1. Ba2MgF6 (I4/mmm): HSE06 hybrid DFT theoretical smallest valence-to-conduction band gap at the same k-point 9.022 eV
2. Li₂RbPS₄ (I4̄2m): DD-RSH-CAM theoretical smallest valence-to-conduction band gap at the same k-point 4.657 eV
3. Ba₂GaO₃Br (P4/nmm), cell parameters taken from Ba₂InO₃Br: PBEsol+D3(BJ) theoretical smallest valence-to-conduction band gap at the same k-point 1.489 eV
4. MgAgCl3 (P-31m), +2.4% biaxial strain in the (11-20) plane: r2SCAN meta-GGA theoretical smallest valence-to-conduction band gap at the same k-point 3.665 eV
5. La3LuO6 (P3m1), at 5 GPa: HSE06 hybrid DFT theoretical smallest valence-to-conduction band gap at the same k-point 5.484 eV
6. K₂Al₂P₂S (C2/m): B1WC theoretical smallest valence-to-conduction band gap at the same k-point 3.171 eV
7. Tl₃In₂Cl₂Br₃ (Cm): RS-DDH theoretical smallest valence-to-conduction band gap at the same k-point 3.151 eV
8. K2NaAuO (P4/mmm): DFT-LDA theoretical smallest valence-to-conduction band gap at the same k-point 0.743 eV